Computed values

Na2TlIn6 (space group R-3m)
functional: DFT (r2SCAN)
enthalpy of formation: -0.14 eV per atom

RhCu5 (space group Cmmm)
functional: DFT (r2SCAN)
enthalpy of formation: 0.01 eV per atom

Sr2PuBr6 (space group C2/m)
functional: r²SCAN+rVV10
enthalpy of formation: -2.15 eV per atom

BaAg2Au3 (space group Cmcm)
functional: DFT (r2SCAN)
enthalpy of formation: -0.41 eV per atom

CdSn2O2BrCl (space group Cm)
functional: r²SCAN+rVV10
enthalpy of formation: -1.31 eV per atom

LaPt4Bi (space group F-43m)
functional: DFT (r2SCAN)
enthalpy of formation: -0.70 eV per atom

Mg3Hf2 (space group R-3m)
functional: DFT (r2SCAN)
enthalpy of formation: 0.03 eV per atom

Rb2MnSc2Se6 (space group C2/m)
functional: r²SCAN+rVV10
enthalpy of formation: -1.51 eV per atom

Ba2Cu(BO3)2 (space group C2/m)
functional: DFT (r2SCAN)
enthalpy of formation: -2.59 eV per atom

PuAuBi2 (space group P4/nmm)
functional: r²SCAN+rVV10
enthalpy of formation: -0.50 eV per atom

CdGaBrCl4 (space group C2/m)
functional: r²SCAN+rVV10
enthalpy of formation: -1.24 eV per atom

NdIrGe (space group Pnma)
functional: DFT (r2SCAN)
enthalpy of formation: -0.90 eV per atom

La6PtGa2 (space group P-62m)
functional: DFT (r2SCAN)
enthalpy of formation: -0.61 eV per atom

CaPdPb (space group P-62m)
functional: DFT (r2SCAN)
enthalpy of formation: -0.69 eV per atom

InPaSe3 (space group Cmcm)
functional: r²SCAN+rVV10
enthalpy of formation: -1.15 eV per atom

La3Zn4Al4 (space group Immm)
functional: DFT (r2SCAN)
enthalpy of formation: -0.46 eV per atom